Crystal  Symmetry  Case  Theory  Result
LaZrSbO6  P312  (11-20) surface, 8.1 Å film  HSE06  mean nearest-neighbour (NN) spacing 1.994 Å; separation of the film's two opposite outermost atomic planes 7.141 Å; shortest interatomic distance d_min 1.890 Å
Au₂PdZn₆  C2/m  (100) facet, 8.3 Å film  r²SCAN  mean nearest-neighbour (NN) spacing 2.588 Å; separation of the film's two opposite outermost atomic planes 6.804 Å; shortest interatomic distance d_min 2.567 Å
K2MoO2S2  C2/c  (001) surface, 12.3 Å film  HSE06  mean nearest-neighbour (NN) spacing 2.165 Å; separation of the film's two opposite outermost atomic planes 11.69 Å; shortest interatomic distance d_min 1.728 Å
GaInSTe  R3m  isolated sheet, 3 layers  r2SCAN+D3(BJ)  mean nearest-neighbour (NN) spacing 2.587 Å; distance between the outermost atomic planes 21.54 Å; average interlayer distance d 8.273 Å